Calculated properties

Within r²SCAN+rVV10, the etch step (*Si)3SiH + Cl2(g) → (*Si)2SiHCl + *SiCl (Cl2 breaking the Si-Si back bond) on Si(111) covered by 1 ML H (one per top Si atom) (1.15 nm² surface cell) (remark: a ligand bridges two atoms, which the equation doesn't show; other bonds change too) is found to have a zero-point energy correction to the reaction energy, from separated reactants to product of 0.04 eV. initially bare Cu(100), after adsorbing 11.8 Br per nm² (1.01 nm² cell) was studied in rev-vdW-DF2//r²SCAN+rVV10 (remark: a rebuilt layer, which a real surface needn't reach; r2SCAN+rVV10 missed its lab check on level shifts), where its WF equals 6.07 eV and its ΔWF vs. unmodified surface equals 1.31 eV. A free-standing 1.88 nm thick (110) film of Nb (Im-3m) (8 atomic layers, 300 K, current along [1-1-1]) was studied in RPBE on rescaled r²SCAN geometries (remark: not checked against measurements), where its ballistic conductance per unit width at E − E_F = -0.2 eV equals 36.2 G₀/nm, its ballistic conductance per unit width at E − E_F = -0.1 eV equals 34.0 G₀/nm, its ballistic conductance per unit width at E − E_F = +0.1 eV equals 32.7 G₀/nm and its ballistic conductance per unit width at E − E_F = +0.2 eV equals 30.8 G₀/nm. the reaction Al(CH3)* → Al* + CH3* on W(110) was studied in harmonic transition-state theory on r²SCAN+rVV10//rev-vdW-DF2 (remark: the same calculation in rev-vdW-DF2 missed its lab check on barriers; no saddle, as the path falls straight to the products), where its log10 of the forward rate coefficient in s⁻¹ at 200 °C equals 4.3, its log10 of the forward rate coefficient in s⁻¹ at 300 °C equals 5.5, its log10 of the forward rate coefficient in s⁻¹ at 400 °C equals 6.3 and its log10 of the backward rate constant in site⁻¹ s⁻¹ at 300 °C and unit coverages equals 5.4. Within HSE06 on r²SCAN+rVV10 geometries, antipolar HfO2 (orthorhombic, Pbca, No. 61) with site occupancies of 3.12% Y (cation) and 1.56% F (anion) (fully relaxed, single Hf31YO63F SQS) (remark: not checked against measurements) is found to have a computed band gap (counting any defect levels) of 6.0 eV. Within B2GP-PLYP-D3(BJ)//ωB97X-D3(BJ), gaseous Ir(iPr-amd) (name: (N,N'-diisopropylacetamidinato)iridium) (remark: not checked against measurements; a ground state's spin is unsure; spin-contaminated) is found to have an adiabatic electron affinity EA_ad (anion undergoes rearrangement) of 0.54 eV and an anion VDE (rearranged anion structure) of 1.32 eV. Within LAK on r²SCAN geometries, an H atom (neighbours In at 1.97 Å (which has 4 O), In at 1.98 Å (5 O), In at 2.40 Å (4 O); nearest O at 2.43 and 2.50 Å) at an O vacancy holding one H (charge 0; as H on metal; the missing O was bonded to 3 In and 1 Zn; nearest metals In at 1.8 Å, Zn at 2.2 Å, In at 2.5 Å, In at 2.7 Å and In at 2.8 Å) in low-density a-InGaZnO4 model with ρ = 5.53 g·cm⁻³ (remark: not checked against measurements; a learned potential made the glass; it may ionize in a larger cell; this form is never the stable one in HSE06) is found to have a ¹H a_iso of 60.9 MHz, an A_min(¹H) (hyperfine principal value of smallest magnitude) of 57.4 MHz, a principal value of A(¹H) with the second-largest magnitude of 57.9 MHz and a principal value of A(¹H) with the largest magnitude of 67.2 MHz. An In-for-Ga substitution in corundum-type Ga2O3 (charge state q = 0) was studied in DFT (PBEsol), where its on-site force constant of In along the softest direction equals 16.4 eV/Å², its intermediate principal on-site spring constant k_mid of indium equals 23.2 eV/Å² and its largest eigenvalue of the on-site force-constant matrix of In equals 23.2 eV/Å². Bis(cyclopentadienyl)ruthenium adsorbed on a full inhibitor layer of aniline (bound by aniline → C6H6N* + ½ H2; 1.9 per nm²), less one molecule per cell, on clean Ru(0001) (supercell area 1.57 nm², p_gas = 10 Pa) was studied in transition-state theory on rev-vdW-DF2//r²SCAN+rVV10 (remark: not checked against measurements; with estimated vibrations), where its log10(equilibrium coverage) of the molecularly adsorbed species at 250 °C, as a fraction of sites and with reactions neglected equals 0.0. Cl on N's site in wurtzite AlN (P63mc) (neutral, Cl relaxed off the site) was studied in HSE06 (partly with r²SCAN force constants) + T-matrix (remark: not checked against measurements; the change in the bonds probably reaches beyond the atoms calculated), where its resonance frequency for phonon scattering equals 2.9 THz. interstitial H at the metastable form of the coincidence interface of Si-terminated NiSi2(111) with N-terminated TiN(111) (most stable interstitial site, one solute atom per 0.88 nm², matched at 7:12 surface cells, rotated by 10.9°, TiN strained by -2.8% and -2.8%) was studied in r2SCAN meta-GGA (remark: not checked against measurements; an idealized interface, with no sites tried inside the TiN; the clean interface may be only metastable), where its E_segr vs interstitial solute in bulk NiSi2 (<0 = bound) equals -1.72 eV. the gas-phase reaction SiH3(NMe2) → SiH2 + HNMe2 was studied in ωB97M(2)//PBE0-D3(BJ) (remark: not checked against measurements), where its one-step enthalpy of the transition state relative to the reactants at 298 K equals 279.3 kJ/mol. Within DD-PBE0, fluorine incorporated in place of oxygen in an amorphous In-Ga-O network (In-to-Ga ratio of 1 to 1) (remark: a learned potential made the glass; not checked against measurements; some sites trap no further electrons; some of its traps are shallow in r2SCAN, and may ionise in a larger cell) is found to have a standard deviation of the (+1/-1) charge transition level over sites of 0.32 eV. the reaction SiHCl3* → SiHCl2* + Cl* on Co/Si-terminated CoSi2(110) was studied in RPBE//rev-vdW-DF2 (remark: it probably has a faster way to split; the reactant is unbound in this method, so this means little), where its forward barrier E_a,fwd, referenced to the adsorbed reactant equals 0.67 eV. CHNH* ⟶ HCN* + H* at the Si-terminated (011) facet of IrSi (lattice constants b < a < c) was studied in rev-vdW-DF2 (remark: not checked against measurements), where its ΔE_rxn (species adsorbed separately) equals 0.70 eV. the gas-phase reaction Al(dmap)(CH3)2 → Al(CH3NCH2CH(CH3)O)(CH3)2 + CH3 (dmap: 1-dimethylamino-2-propoxide) was studied in a collision-limit estimate on PBE0-D3(BJ) with Lindemann falloff (remark: not checked against measurements), where its upper-limit log10 k (k in s⁻¹) at 300 °C with 100 Pa of N2 as bath gas equals -8.5. gaseous Ge(dmamp) (name: (1-dimethylamino-2-methyl-2-propoxo)germanium) was studied in B2GP-PLYP-D3(BJ)//ωB97X-D3(BJ) (remark: not checked against measurements), where its first vertical ionization energy equals 5.33 eV, its adiabatic ionization energy (AIE) equals 5.08 eV, its adiabatic electron affinity EA_ad (anion undergoes rearrangement) equals 0.06 eV and its anion VDE (rearranged anion structure) equals 0.83 eV. Within PBE0-D3(BJ)/SMD//B3LYP-D4, the oxidation of the Si-H bond in the SiGe cluster model Si(GeH3)2(OH)-H by aqueous peracetic acid (multistep oxidation in 1 M etchant with 3 extra explicit solvent waters) (remark: this method missed its lab check; the change with temperature is unreliable) is found to have a log10 of the pseudo-first-order Eyring rate constant per bond in s⁻¹ at 80 °C and 1 mol/L etchant of -1.1. the gas-phase dissociation C2F5COF → C2F5 + FCO (parent molecule: pentafluoropropionyl fluoride) was studied in B2GP-PLYP-D3(BJ)//ωB97X-D3(BJ) (remark: not checked against measurements), where its bond cleavage energy at 0 K equals 3.58 eV. The reaction C3H9Si* + H2O → C3H10OSi + H* at a full inhibitor layer of (dimethylamino)trimethylsilane (bound by SiMe3(NMe2) + H* → SiC3H9* + C2H7N; 2.0 per nm²) on β-Si3N4(0001) with surface group densities of 6.0 nm⁻² (OH) and 6.0 nm⁻² (NH) (supercell area 1.50 nm², p_gas = 10 Pa) was studied in transition-state theory on rev-vdW-DF2//r²SCAN+rVV10 (remark: r2SCAN+rVV10 missed its lab check on layers' densities and losses; the slab has a lower form), where its E_a(from adsorbed state, 250 °C) in the Arrhenius rate law equals 1.36 eV, its lg(k/s⁻¹) for the reaction starting from the adsorbed state, 250 °C equals -1.4, its log10 of the reverse rate constant in s⁻¹ at 250 °C equals -1.2, its −k_B d ln k_des/d(1/T) of the gaseous product at 250 °C equals 0.70 eV, its log10(k_des/s⁻¹) of the gaseous product at 250 °C equals 10.6 and its log10 of the reaction probability at 250 °C equals -15.2. Within HSE06 hybrid DFT, an O monovacancy next to a C-for-O substitution in ordered Hf0.5Zr0.5O2 (Pc) (polar orthorhombic phase, Hf and Zr in alternate (001) planes, charge +3, spin 1/2, on the O site with 1 Hf and 2 Zr at a mean 2.11 Å and the O site with 2 Hf and 1 Zr at a mean 2.11 Å, about C1 symmetry, nucleus: Zr with 7 O at 2.09 to 2.29 Å, 3.18 Å from the atom with the most spin) is found to have a quadrupole interaction constant eQV_zz/h for zirconium-91 of 22.7 MHz, an EFG asymmetry parameter η of 0.81, a Voronoi spin population of the atom of 0.011 electrons, a s-projected spin magnetization within the atom's PAW sphere of 0.004 electrons, a PAW-sphere p spin population of the atom of 0.001 electrons and an atomic d spin population ρ_d (PAW sphere) of 0.006 electrons. Within ωB97M(2) with measured sublimation enthalpies, the reaction IrCp(CO)2(g) + 29/2 H2O2(g) → Ir(s) + 7 CO2(g) + 17 H2O(g) (remark: the same calculation in ωB97M-V missed its lab check) is found to have an enthalpy of reaction at 298 K of -48.45 eV. Within r²SCAN-D4//ωB97X-D3(BJ), the gas-phase dissociative ionization e⁻ + Co(CO)(NO)(CNMe) → Co(CO)(NO)⁺ + CNMe + 2 e⁻ (CNMe: methyl isocyanide) (remark: not checked against measurements) is found to have a 0 K thermochemical threshold energy of 9.79 eV. The reaction PhPO3H2 → C6H6O3P* + H* (by C-H scission; PhPO3H2 = phenylphosphonic acid) on clean Mo(110) (1.12 nm² supercell) was studied in optB88-vdW//r²SCAN+rVV10 (remark: not checked against measurements), where its ΔE_rxn (separated reactants → adsorbed products) equals -3.65 eV.